First-principles data

Within SevenNet-l3i5 (machine-learned potential), orthorhombic ScNbMo2Fe2 in Imm2 (-0.5% uniaxial strain along [010]) is found to have an elastic strain energy of 0.137 meV per atom and a uniaxial stress (tension positive) of -0.511 GPa.

zinc blende AlP was studied in GFN1-xTB (tight binding), where its theoretical Vickers hardness (H_v, empirical model) equals 5.719 GPa, its longitudinal sound speed in the polycrystalline material equals 7.318 km s⁻¹, its polycrystalline shear wave velocity equals 4.114 km s⁻¹ and its θ_D from the mean sound velocity equals 490.1 K. Measurements on it find a microindentation hardness of 5.5 GPa and a Debye temperature of 687 K (300 K).

Within HSE06@PBE, Al2InGaO6 in P-6m2 is found to have a calculated smallest valence-to-conduction band gap at the same k-point of 3.416 eV.

trigonal HfSSe in P3m1 (-2.4% biaxial strain in the (0001) plane) was studied in PBE+D3(BJ), where its lattice constant a equals 3.572 Å, its unit-cell parameter c equals 5.964 Å, its density ρ equals 7.295 g cm⁻³, its average distance from each atom to its closest neighbor equals 2.566 Å, its shortest S nearest-neighbour distance equals 2.522 Å and its distance from sulfur to the furthest atom in its first coordination sphere equals 2.522 Å.